Calculated properties

Task: estimate the rev-vdW-DF2 result for K2TlLi3I3Br3 [Cm].
Answer: electron effective mass 0.70 m_0

Task: estimate the rev-vdW-DF2 result for Al2 Ga1 N8 Nb3 [Pm].
Answer: electron effective mass 1.03 m_0

Q: What does DFT (LDA) give for ordered PbZr₀.₅Ti₀.₅O₃ [Imm2]?
A: The electron effective mass is 0.78 m_0.

Task: estimate the PBE+D3(BJ) result for an atomically thin sheet of Hf2 S3 Se3 Sn1 [Cm] (1 layer).
Answer: electron effective mass 0.36 m_0

Task: estimate the DFT-PBEsol result for quartz-type GaAsO₄.
Answer: electron effective mass 0.42 m_0

Task: estimate the rev-vdW-DF2 result for a sheet of PbSe [Cmcm] (1 layer).
Answer: electron effective mass 0.12 m_0

Q: What does SCAN give for ordered In₀.₇₅Al₀.₂₅P [Amm2]?
A: The electron effective mass is 0.12 m_0.

Q: What does GLLB-SC give for a sheet of WSSe [P-3m1] (1 layer)?
A: The electron effective mass is 0.35 m_0.

Q: What does r²SCAN+rVV10 give for a sheet of Ta2Se5 [Pmmn] (2 layers)?
A: The electron effective mass is 0.37 m_0.

Task: estimate the PBE+D4 result for Al3 As2 Ga2 In1 P4 [Cm].
Answer: electron effective mass 0.20 m_0

Q: What does PBE+D3(BJ) give for an atomically thin sheet of O8 Sn7 Zn1 [Cm] (2 layers)?
A: The electron effective mass is 0.62 m_0.

Task: estimate the DFT-r2SCAN result for ordered In₀.₄Ga₀.₂Al₀.₄As [R3m].
Answer: electron effective mass 0.07 m_0